Simulation summary

Within DFT-r2SCAN, orthorhombic Mg4RhSn2 (No. 65) is found to have a mean atoms-in-molecules (AIM) charge on Mg of 1.48 e, a mean atoms-in-molecules (AIM) charge on Rh of -2.21 e and a mean atoms-in-molecules (AIM) charge on Sn of -1.86 e.
Within DFT-r2SCAN, orthorhombic Ti3MoGa (No. 63) is found to have a mean atoms-in-molecules (AIM) charge on Ti of 0.86 e, a mean atoms-in-molecules (AIM) charge on Mo of -1.29 e and a mean atoms-in-molecules (AIM) charge on Ga of -1.17 e.